compound; case; theory; remark; result
Cu (111), bare; "reaction [C8H17S]* + HfCp(NMe2)3 → NMe2* + [C8H17S]Hf(C5H5)(NMe2)2 (HfCp(NMe2)3 = (cyclopentadienyl)tris(dimethylamido)hafnium) at a full inhibitor layer of 1-octanethiol (bound by OctSH → C8H17S* + ½ H2; 6.1 per nm²), less one molecule per cell,, 1.48 nm² supercell"; rev-vdW-DF2//r2SCAN+rVV10; "not checked against measurements; a lower path may exist; from a constrained structure, not a true saddle"; "ETS relative to the separated reactants 6.30 eV; transition-state energy relative to the adsorbed state 6.80 eV"
gas-phase electron-impact dissociative ionization AuBr2 + e⁻ → Br⁺ + AuBr + 2e⁻; -; B2GP-PLYP-D3(BJ)//ωB97X-D3(BJ); not checked against measurements; Eth (thermochemical, 0 K) 13.86 eV
bcc W(110) / Rh2Si-terminated MnP-type RhSi(101) junction; from bottom to top, interface supercell of 11:3 surface cells, strain no more than 2.2%, close-packed rows 4° off those of the crystal before; r2SCAN; "this method missed its lab check; an idealized interface"; work of adhesion between lower tungsten and upper RhSi 3.92 J/m²
otherwise chlorine-terminated Si(001) 2x1 surface; "reaction SiCl2(g) → SiCl2* (addition to dangling bonds; the Si atom bridges the two sites) at the two atoms of one dimer (bare Si and bare Si), 2.36 nm² surface cell"; RPBE//r2SCAN+rVV10; "r2SCAN+rVV10 missed its lab check on barriers; a barrierless path may exist; a lower path may exist; the saddle may be that of another motion"; "forward reaction barrier from the adsorbed state 0.13 eV; ETS relative to separated reactants -0.56 eV; reverse activation energy 0.80 eV"